Q: What does DFT-PBEsol give for Ti5SiCN3 [Imm2, #44]?
A: The density of electronic states g(E) within roughly 0.4 eV on either side of the Fermi level is 0.424 states/eV per atom, the G_Hill is 115.9 GPa, the VRH-averaged elastic modulus E is 296.1 GPa, the highest phonon frequency at q = 0 for the cell used in the calculation is 652.7 1/cm, the polycrystalline Poisson's ratio ν (Hill average) is 0.277 and the polycrystalline longitudinal sound velocity is 8.667 km s⁻¹.

Task: estimate the DFT-r2SCAN result for Au_Pt in IrPtCuAl [F-43m, #216] (1 in 8).
Answer: density of electronic states g(E) within roughly 0.4 eV on either side of the Fermi level 0.338 states/eV per atom

Task: estimate the DFT-PBEsol result for a neutral N vacancy (next to 3 Ge) in Zr2Ge3SiN8 [Imm2] (28-atom cell).
Answer: density of electronic states g(E) within roughly 0.4 eV on either side of the Fermi level 0.130 states/eV per atom

Q: What does MS-B86bl give for HfScAs [Pmm2]?
A: The density of electronic states g(E) within roughly 0.4 eV on either side of the Fermi level is 0.688 states/eV per atom.

Task: estimate the r2SCAN+D3(BJ)-ATM+SOC result for O_C (site 4 of 5) in Ta5TiC5Si [Cm, #8] (20% O).
Answer: density of electronic states g(E) within roughly 0.4 eV on either side of the Fermi level 0.326 states/eV per atom

Task: estimate the vdW-DF2 result for O_N (next to 2 Ti and 4 Zr) in HfZr4TiN6 [Pm, #6] (1 in 12).
Answer: density of electronic states g(E) within roughly 0.4 eV on either side of the Fermi level 0.368 states/eV per atom

Q: What does DFT (LDA) give for Pb_Pt in 1T-PtSe2 [P-3m1, #164] (1 in 9)?
A: The density of electronic states g(E) within roughly 0.4 eV on either side of the Fermi level is 0.209 states/eV per atom.

Q: What does vdW-DF3-opt1 give for La2Rh4AlGe3 [P-4m2, #115]?
A: The density of electronic states g(E) within roughly 0.4 eV on either side of the Fermi level is 0.652 states/eV per atom.

Task: estimate the AM05 result for Ta8PdIr23 [P4/mmm, #123].
Answer: density of electronic states g(E) within roughly 0.4 eV on either side of the Fermi level 0.404 states/eV per atom

Task: estimate the DFT-r2SCAN result for TaFeGe [P63mc, #186].
Answer: density of electronic states g(E) within roughly 0.4 eV on either side of the Fermi level 0.427 states/eV per atom, spin polarisation near the Fermi level -35.18 % and highest spin moment of any atom 1.845 μB

Task: estimate the DFT-r2SCAN result for K_Sr in SrRh2B2N [I4/mmm, #139] (1 in 5).
Answer: density of electronic states g(E) within roughly 0.4 eV on either side of the Fermi level 0.294 states/eV per atom

Task: estimate the rev-vdW-DF2 result for V_Pd× (site 1 of 4) in Ca3Pd8Au [Cm, #8] (36-atom cell).
Answer: density of electronic states g(E) within roughly 0.4 eV on either side of the Fermi level 0.584 states/eV per atom

Task: estimate the WC result for a neutral Hf vacancy in HfTaC2 [R-3m] (28-atom cell).
Answer: density of electronic states g(E) within roughly 0.4 eV on either side of the Fermi level 0.215 states/eV per atom

Q: What does DFT-r2SCAN give for Ca5Y3S8 [R-3m, #166]?
A: The density of electronic states g(E) within roughly 0.4 eV on either side of the Fermi level is 0.265 states/eV per atom.

Task: estimate the HISS result for In_Hf in HfSn3S7Te [P3m1, #156] (1 in 4).
Answer: density of electronic states g(E) within roughly 0.4 eV on either side of the Fermi level 0.147 states/eV per atom

Task: estimate the DFT-HSE06 result for HfZrGe2As2 [P4mm, #99].
Answer: density of electronic states g(E) within roughly 0.4 eV on either side of the Fermi level 0.257 states/eV per atom

Q: What does optB88-vdW give for Ir_Pt (site 2 of 2) in D024 TiPt3 [P63/mmc, #194] (1 in 24)?
A: The density of electronic states g(E) within roughly 0.4 eV on either side of the Fermi level is 0.522 states/eV per atom.

Q: What does SCAN+rVV10 give for Ti_Hf× in HfTiGe [P4/nmm, #129] (24-atom cell)?
A: The density of electronic states g(E) within roughly 0.4 eV on either side of the Fermi level is 0.757 states/eV per atom.

Q: What does r2SCAN+SOC give for C_Ge× in GeSi3C [R-3m, #166] (40-atom cell)?
A: The density of electronic states g(E) within roughly 0.4 eV on either side of the Fermi level is 0.088 states/eV per atom.

Task: estimate the SOGGA result for Al_Mo in Mo2Ga2C [P63/mmc, #194] (8.33% Al).
Answer: density of electronic states g(E) within roughly 0.4 eV on either side of the Fermi level 0.422 states/eV per atom

Task: estimate the DFT (LDA) result for Sr2PtCd3Ga4 [P-4m2].
Answer: density of electronic states g(E) within roughly 0.4 eV on either side of the Fermi level 0.438 states/eV per atom

Q: What does LDA (VWN) give for Fe_Rh (next to 6 Rh and 6 Ru) in Ru4Rh3Ni [P-6m2, #187] (16.7% Fe)?
A: The density of electronic states g(E) within roughly 0.4 eV on either side of the Fermi level is 1.201 states/eV per atom.

Q: What does rev-vdW-DF2 give for TaNb3Se8 [Imm2, #44]?
A: The density of electronic states g(E) within roughly 0.4 eV on either side of the Fermi level is 0.716 states/eV per atom and the E_mix (ref. TaSe2 and NbSe2, both P63/mmc) is -1.171 meV/atom.

Task: estimate the DFT-HSE06 result for Ga_Al× (next to 2 Al and 10 Ga) in Ga7Al3 [P-1, #2] (30-atom cell) (remark: doubtful).
Answer: density of electronic states g(E) within roughly 0.4 eV on either side of the Fermi level 0.306 states/eV per atom

Q: What does DFT-r2SCAN give for Si_In (next to 2 Ga and 10 In) in In6Ga [C2/m, #12] (1 in 24) (remark: doubtful)?
A: The density of electronic states g(E) within roughly 0.4 eV on either side of the Fermi level is 0.394 states/eV per atom.

Task: estimate the SG4 result for V_C× (site 1 of 2) in Zr5C4N [C2/m, #12] (30-atom cell).
Answer: density of electronic states g(E) within roughly 0.4 eV on either side of the Fermi level 0.236 states/eV per atom

Q: What does DFT-PBEsol give for Mg_Co in TiCoGe [P31m, #157] (1 in 9)?
A: The density of electronic states g(E) within roughly 0.4 eV on either side of the Fermi level is 0.700 states/eV per atom, the spin polarisation near the Fermi level is 0.52 %, the total spin magnetic moment of the cell is 3.468 μB and the highest spin moment of any atom is 0.554 μB.

Q: What does DFT-r2SCAN give for As_Sn in Ti2NbSn [P42/mmc, #131] (1 in 8)?
A: The density of electronic states g(E) within roughly 0.4 eV on either side of the Fermi level is 1.257 states/eV per atom.

Task: estimate the optB88-vdW result for Ir_i× in BaIrGa2 [P63/mmc, #194] (32-atom cell).
Answer: density of electronic states g(E) within roughly 0.4 eV on either side of the Fermi level 0.590 states/eV per atom

Q: What does DFT-PBEsol give for Mn substituting for Rh in Ir3Rh2 [I4/mmm] (1 in 10)?
A: The density of electronic states g(E) within roughly 0.4 eV on either side of the Fermi level is 1.088 states/eV per atom, the spin polarisation near the Fermi level is 2.29 %, the total spin magnetic moment of the cell is 1.661 μB and the highest spin moment of any atom is 2.382 μB.

Q: What does DFT-r2SCAN give for Mo2RhAl [P4/mmm, #123]?
A: The density of electronic states g(E) within roughly 0.4 eV on either side of the Fermi level is 0.653 states/eV per atom.

Q: What does DFT-HSE06 give for Ge substituting for Sb (site 2 of 2) in Y6As2Sb3Bi [P-1] (1 in 12)?
A: The density of electronic states g(E) within roughly 0.4 eV on either side of the Fermi level is 0.122 states/eV per atom.